With r2SCAN, we obtain for a neutral mercury antisite on the tellurium site (HgTe) (site 4 of 5) in Hg<sub>7</sub>Se<sub>2</sub>Te<sub>5</sub> (space group Cm, monoclinic) (42-atom cell) a calculated E<sub>gap</sub> (HOMO-LUMO) of 0.000 eV.

With PBEsol, we obtain for a neutral antimony antisite on the aluminum site (SbAl) in Ga<sub>4</sub>AlSb<sub>5</sub> (space group I-4m2, tetragonal) (50-atom cell) a calculated E<sub>gap</sub> (HOMO-LUMO) of 0.000 eV.

With HSE06, we obtain for Si<sub>11</sub>C (space group Pmm2, orthorhombic) a calculated E<sub>gap</sub> (HOMO-LUMO) of 0.128 eV.

With r2SCAN, we obtain for a substitutional zirconium impurity at the niobium site (ZrNb) in Mg<sub>3</sub>Nb<sub>6</sub>O<sub>11</sub> (space group P-3m1, trigonal) (1 in 12) a calculated E<sub>gap</sub> (HOMO-LUMO) of 0.000 eV.

Calculations on Cr substituting for Ge in GeS2 (space group P42/nmc) (1 in 8) with rVV10 (remark: doubtful: the moment doesn't fit the electron count, so bands are partly filled on this k-mesh) yield a calculated E<sub>gap</sub> (HOMO-LUMO) of 0.000 eV.

With LDA, we obtain for Ga<sub>13</sub>Pb<sub>2</sub>As<sub>12</sub>Sb<sub>3</sub> (space group Cm, monoclinic) (close pair) a calculated E<sub>gap</sub> (HOMO-LUMO) of 0.000 eV.

With PBEsol, we obtain for a substitutional tin impurity at the arsenic site (SnAs) in Ga<sub>4</sub>P<sub>2</sub>AsSb (space group P222<sub>1</sub>, orthorhombic) (1 in 4) a calculated E<sub>gap</sub> (HOMO-LUMO) of 0.000 eV.

With r2SCAN, we obtain for Ta substituting for Pd in L12 Pd3Sn (space group Pm-3m) (1 in 24) a calculated E<sub>gap</sub> (HOMO-LUMO) of 0.000 eV.

Calculations on a substitutional platinum impurity at the copper site (PtCu) in stannite-type Cu<sub>2</sub>CdGeTe<sub>4</sub> (1 in 8) with r2SCAN+rVV10 yield a calculated E<sub>gap</sub> (HOMO-LUMO) of 0.000 eV.

Calculations on a substitutional titanium impurity at the mercury site (TiHg) in wurtzite-stannite Cu<sub>2</sub>HgSiSe<sub>4</sub> (1 in 4) with HSE06 yield a calculated E<sub>gap</sub> (HOMO-LUMO) of 0.862 eV, a total magnetization of the cell of 2 μB and a largest local magnetic moment (spin contribution) of 1.615 μB.

With HSE06, we obtain for a neutral vacant arsenic site (VAs) (site 2 of 3) in Al<sub>6</sub>PAs<sub>3</sub>Sb<sub>2</sub> (space group Pm, monoclinic) (24-atom cell) (remark: doubtful: a missing or small moment may come from starting with too little spin, or none) a calculated E<sub>gap</sub> (HOMO-LUMO) of 0.000 eV, a total magnetization of the cell of 0.000 μB and a largest local magnetic moment (spin contribution) of 0.000 μB.

With HSE06, we obtain for a substitutional selenium impurity at the sulfur site (SeS) in MgZn<sub>3</sub>S<sub>4</sub> (space group I-42m, tetragonal) (1 in 16) a calculated E<sub>gap</sub> (HOMO-LUMO) of 3.540 eV.

With PBEsol, we obtain for chalcopyrite cadmium tin arsenide (remark: doubtful: the k-points may have missed a band edge, or a crossing of bands) a calculated E<sub>gap</sub> (HOMO-LUMO) of 0.026 eV.

Calculations on a neutral As vacancy (4-fold site) in Al3B3P4As2 (space group P3m1) (48-atom cell) with LDA (remark: doubtful: the moment doesn't fit the electron count, so bands are partly filled on this k-mesh) yield a calculated E<sub>gap</sub> (HOMO-LUMO) of 0.000 eV.

Calculations on a substitutional nitrogen impurity at the oxygen site (NO) in La<sub>2</sub>OS<sub>2</sub> (space group Ibam, orthorhombic) (1 in 6) with GW (G0W0 from r2SCAN) yield a calculated E<sub>gap</sub> (HOMO-LUMO) of 0.925 eV.

With LDA, we obtain for Rb<sub>4</sub>IrO<sub>4</sub> (space group C2/m, monoclinic) a calculated E<sub>gap</sub> (HOMO-LUMO) of 0.185 eV.